* CdPb₂O₂Cl₂ (C2/m, No. 12): HSE06 calculated least direct gap 3.50 eV
* Ta₃AlN₄ (Pm-3m, No. 221), (110) slab: r2SCAN (remark: perhaps lowered by a distortion) surface energy 0.4 J/m²
* Al₅Mn₂Ti (I4/mmm, No. 139), (116) slab: r2SCAN work function 4.3 eV
* Ag₂Ba (P6/mmm, No. 191), (10-11) slab: r2SCAN work function 2.8 eV